According to DFT (r2SCAN), LiHoSn<sub>2</sub>Te<sub>4</sub> (space group No. 65) (remark: 4f moments left out) has a net magnetic moment μ of 0.00 Bohr magnetons per atom.